DFT results

VNi2Zn (P4/mmm) was studied in PBEsol, where its elastic Debye temperature equals 479.8 K.

Within PBEsol, AgCdAlSe3 (Cm) is found to have an elastic Debye temperature of 201.3 K.

orthorhombic Ba4ZnCd (Cmmm) was studied in rev-vdW-DF2, where its elastic Debye temperature equals 141.7 K.

Na2YScS4 (P2/m) was studied in MACE-MPA-0 (machine-learned potential), where its elastic Debye temperature equals 361.1 K.

Within Stillinger-Weber (force field), monoclinic CdHg4S3Te2 (Cm) is found to have an elastic Debye temperature of 177.6 K.

tetragonal RuRhPt2 (P4/mmm) was studied in r2SCAN, where its elastic Debye temperature equals 382.4 K.

Within HSE06, orthorhombic Ti2NbAl5 (Pmmm) is found to have an elastic Debye temperature of 603.6 K.

trigonal Ba3Cu2Cd2As4 (P-3m1) was studied in HSE06, where its elastic Debye temperature equals 261.2 K.

Within PBEsol, orthorhombic NbV3Ni2 (Fmm2) is found to have an elastic Debye temperature of 439.3 K.

Li5InO4 (P2/m) was studied in PBEsol, where its elastic Debye temperature equals 620.4 K.

Ga2TeSe (P4mm) was studied in HSE06, where its elastic Debye temperature equals 233.9 K.

Within PBEsol, tetragonal CsKLi2S2 (P4mm) is found to have an elastic Debye temperature of 246.9 K.